Q: What does r²SCAN give for two-layer pseudowollastonite (calcium metasilicate)?
A: The fraction of the positive contribution to thermal expansion canceled by modes with negative Grüneisen parameters at 300 K (r2SCAN) is 0.00 %, the mean linear thermal expansion coefficient at 300 K within the full quasi-harmonic approximation (r2SCAN) is 14.0 ×10⁻⁶ K⁻¹ and the Eα² at 300 K (Young's modulus E, mean linear CTE α from r2SCAN) is 21.3 J/(m³ K²).
As measured, it has a linear thermal expansion coefficient of 11.2 10⁻⁶/K (α, 298 to 973 K, mean over a temperature range).